When trigonal Zr9CoPd9Pb8Bi (P31m, No. 157) is calculated with r2SCAN meta-GGA (remark: the magnetic order is undecided), the maximum magnetic moment on an individual atom is 1.83 μB, the magnetisation μ0M is 0.04 T, the magnitude of the spin polarisation P at the Fermi energy is 8 % and the energy of the lowest non-ferromagnetic order relative to the ferromagnetic state is 0.0 meV per magnetic atom. When MnAl2 (I41/amd) is calculated with r2SCAN meta-GGA, the volume per atom is 14.1 Å³ per atom. When tetragonal KMnAs (P4/nmm, No. 129) is calculated with HSE06 hybrid DFT, the calculated band gap Eg is 1.87 eV. When Ho4Ga2AlSi2 (C2/m) is calculated with r2SCAN meta-GGA, the volume per atom is 21.3 Å³ per atom. When rhombohedral Li2RuNbO6 (R3, No. 146) is calculated with r2SCAN meta-GGA, the ΔHf is -2.11 eV atom⁻¹. We ran r2SCAN+rVV10 on monoclinic VPdCuP2 (P21/m, No. 11) and found that its calculated density is 6.90 g cm⁻³, its decomposition energy (negative if stable) is 108 meV per atom, its cohesive energy is 4.59 eV atom⁻¹ and its N(EF) is 0.42 per eV per atom. We ran r2SCAN+rVV10 on La2Yb2Te5 (I4/mmm) and found that its volume per atom is 35.4 Å³ per atom. When trigonal Ir2O3F (P321, No. 150) is calculated with r2SCAN meta-GGA (remark: the magnetic order is undecided), the net spin moment is 0.05 Bohr magnetons per atom.